Calculated properties

With GGA-PBEsol, we obtain for a neutral interstitial H atom in InPd$_{14}$Mg (P4/mmm, #123) (calculated in a cell of 32 atoms) a density of states within about 0.4 eV of the Fermi level of 1.152 states/eV per atom.
Calculations on a Ni-for-Ir substitution in Pt$_{3}$Ir (Pm$\bar{3}$m, #221) (substitution level 1/8) with vdW-DF3-opt1 yield a density of states within about 0.4 eV of the Fermi level of 1.464 states/eV per atom.
Calculations on a neutral vacant Te site in Ag$_{2}$Pd$_{5}$Te (I4mm, #107) (calculated in a cell of 32 atoms) with GGA-PBEsol yield a density of states within about 0.4 eV of the Fermi level of 0.561 states/eV per atom.
Calculations on Ni substituting for Ru in La4RuZn2 (C2/m) (1 in 4) with GGA-PBEsol yield a density of states within about 0.4 eV of the Fermi level of 0.914 states/eV per atom.